DFT results

| Compound | Symmetry | Case | Method | Remark | Net moment [μB per atom] |
|---|---|---|---|---|---|
| Fe₂LaSi (112̄0) | R3m | 3.9 Å thick film | DFT-PBEsol | - | 0.8 |
| NiRuSrO₆ (112̄0) | P312 | 10.0 Å thick film | DFT-HSE06 | - | 0.2 |
| AuPd₈Fe₂ | - | slab model of the (001) surface, ~12 Å thick, indexed on the ordered crystal's axes, outermost Pd replaced by Ni | DFT-HSE06 | doubtful: the cells may be in different spin or electronic states, so their differences needn't come from the stated change | 0.9 |
| Pd₃CrTi₄ (110) | P4/mmm | 10.3 Å thick film | DFT-r2SCAN | - | 0.5 |
| Pt₂SnVSe₈ | C2/m | - | r2SCAN+rVV10 | - | 0.1 |
| MnTiTe₈ | P422 | - | DFT-HSE06 | doubtful: it relaxed to a cell whose proportions differ from the given one's by over 8% | 0.4 |
| Cu₂LuO₄ | I4₁/a | - | DFT-HSE06 | - | 0.1 |
| Ga₂Ni₃Mn (101̄0) | P3̄m1 | 10.5 Å thick film | DFT-PBEsol | - | 0.6 |
| Sr3MnN3 | P63/m | (0001) surface, 7.8 Å film | DFT-r2SCAN | - | 0.3 |
| Bi₂NiF₈ | C2/m | - | rVV10 | not the ground state | 0.2 |
| Nb3VAs4Te4 | C2 | - | DFT-r2SCAN | - | 0.2 |
| PdFe4Ni2 | P-1 | - | HISS | - | 2.1 |